Simulation summary

| compound | case | functional | remark | result |
|---|---|---|---|---|
| amorphous HfO₂ surface with an OH density of 6.7 nm⁻² | reaction HfCl4 → HfCl3* + Cl* at a full inhibitor layer of FC6H4NH2 (bound by FC6H4NH2 + OH* → C6H5NF* + H2O; 3.3 per nm²), less one molecule per cell,, 1.19 nm² supercell, gas pressure 10 Pa | transition-state theory on HSE06-D3(BJ)//r2SCAN+rVV10 | not checked against measurements; one patch of a glass that a learned potential made; with estimated vibrations | log10 of the forward rate constant from the adsorbed state (s⁻¹) at 250 °C 0.8 |
| bare W(110) | reaction [C4H9S]* + AlCl3 → Cl* + [C4H9S]AlCl2* at a full inhibitor layer of butanethiol (bound by BuSH → C4H9S* + ½ H2; 6.1 per nm²), less one molecule per cell,, 1.48 nm² cell | optB88-vdW//r2SCAN+rVV10 | not checked against measurements; the reference layer relaxed to a lower form; the top may be a constrained point on the way into the layer | transition-state energy referenced to the reactants at infinite separation -0.10 eV |
| bare TiN(100) | reaction [C8H17O3P]H* + MoO2Cl2 → [C8H17O3P]MoOCl2(OH)* at a full inhibitor layer of octylphosphonic acid (bound by OctPO3H2 → PC8H18O3* + ½ H2; 5.0 per nm²), less one molecule per cell,, 1.78 nm² cell, gas at 10 Pa | transition-state theory on rev-vdW-DF2//r2SCAN+rVV10 | not checked against measurements; a higher saddle may lie on the way; from a constrained structure, not a true saddle; its electronic state is in doubt; the top may be a constrained point on the way into the layer; with estimated vibrations | activation energy of the reaction from the adsorbed state, from the local Arrhenius slope at 400 °C 0.95 eV; log10 of the forward rate constant from the adsorbed state (s⁻¹) at 400 °C 4.8; log10(k_rev/s⁻¹) at 400 °C 3.3; log10 of the site-normalized forward reaction rate in s⁻¹ at 400 °C, treating the reaction as irreversible -3.2 |
| clean (0001) facet of Ru | tetrakis(dimethylamido)hafnium adsorbed on a full inhibitor layer of octylphosphonic acid (bound by OctPO3H2 → PC8H18O3* + ½ H2; 5.7 per nm²), surface cell area 1.57 nm² | r2SCAN+rVV10 | - | minimum interatomic distance between Hf of the adsorbed molecule and H of the inhibitor layer 3.40 Å; Δz of the precursor's Hf from the undisturbed layer's top heavy atom, positive above it 3.1 Å; q_Bader of the adsorbed molecule 0.02 e |
| dried amorphous SiO2, with strained, exposed Si and 1.4 free OH per nm² | reaction Hf(MeCp)2Me(OMe) → Hf(MeCp)2(OMe)* + Me* (opening one of the surface's Si-O bonds; Hf(MeCp)2Me(OMe) = methoxo(methyl)bis(methylcyclopentadienyl)hafnium), 1.45 nm² cell | HSE06-D3(BJ)//r2SCAN+rVV10 | not checked against measurements; one patch of a glass that a learned potential made; the slab has a lower form | energy of the adsorbed products relative to the separated reactants, with surface annealing -3.61 eV |